Computed values

MACE-MPA-0 (machine-learned potential) run on ordered ZnGa1.5Al0.5O4 [R-3m, No. 166], Al_Zn^0 center, relative to the pure elements, supercell of 28 atoms finished: formation energy = -2.55 eV
SevenNet-l3i5 (machine-learned potential) run on scandium tantalate [Cmmm, No. 65], Sc_Ta^0 center, relative to the pure elements, supercell of 24 atoms finished: formation energy = 3.03 eV
r2SCAN run on anatase hafnia [I41/amd, No. 141], O_i^0 center, in the hafnium-rich limit, using a cell of 30 atoms finished: formation energy = 6.73 eV
LDA run on LiSbSn2O6 [R3], neutral Li-on-Sn antisite (site 1 of 2), 30-atom cell, from the pure elements (remark: doubtful: it includes the strain energy of another functional's geometry) finished: formation energy = 0.46 eV
PBEsol run on ordered Bi2Se0.5Te2.5, V_Te^0 center (site 1 of 3) in a sheet, relative to the pure elements, supercell of 20 atoms finished: formation energy = 1.45 eV
r2SCAN run on cesium aluminum molybdate [P-3m1, No. 164], V_Mo^0 center, relative to the pure elements, supercell of 36 atoms (remark: doubtful: it includes the strain energy of another functional's geometry) finished: formation energy = 17.22 eV
PBEsol run on ZrTa4C5 [I4/m, No. 87], V_C^0 center (next to 4 Ta and 2 Zr), relative to the pure elements, supercell of 30 atoms finished: formation energy = 0.61 eV
PBEsol run on Y3Si2F [P-4m2], neutral F vacancy, 24-atom cell, from the pure elements finished: formation energy = 4.75 eV
PBE run on InAl5N6 [Cm, No. 8], Cu_i^0 center, relative to the pure elements, supercell of 36 atoms finished: formation energy = 5.77 eV
MACE-MPA-0 (machine-learned potential) run on 2H-SiC [P63mc], neutral C vacancy, 48-atom cell, Si-rich finished: formation energy = 2.76 eV
r2SCAN run on ordered Si0.5Sn0.5 [P1, No. 1], H_i^0 center, in the silicon-rich limit, using a cell of 32 atoms (remark: doubtful: it includes the strain energy of another functional's geometry) finished: formation energy = 1.13 eV
r2SCAN+D3(BJ)-ATM run on ordered In0.125Ga0.75Al0.125N [Pm, No. 6], In_i^0 center, relative to the pure elements, supercell of 32 atoms (remark: doubtful: it includes the strain energy of another functional's geometry) finished: formation energy = 9.77 eV
PET-MAD-S 1.6 (machine-learned potential) run on ordered NbWS2.5Se1.5 [P3m1, No. 156], S_Se^0 center (site 2 of 3), relative to the pure elements, supercell of 48 atoms (remark: doubtful: it includes the strain energy of another functional's geometry) finished: formation energy = -0.59 eV
SevenNet-l3i5 (machine-learned potential) run on In3Al3P5As [P3m1, No. 156], In_Al^0 center (site 3 of 3), relative to the pure elements, supercell of 36 atoms finished: formation energy = 0.57 eV
r2SCAN run on ordered NbWS0.5Se3.5 [P3m1, No. 156], W_Nb^0 center (site 1 of 2), relative to the pure elements, supercell of 48 atoms (remark: doubtful: it includes the strain energy of another functional's geometry) finished: formation energy = 0.83 eV
PBEsol run on fluorite-type platinum dialuminide, V_Pt^0 center, in the platinum-rich limit, using a cell of 48 atoms (remark: doubtful: it includes the strain energy of another functional's geometry) finished: formation energy = 3.70 eV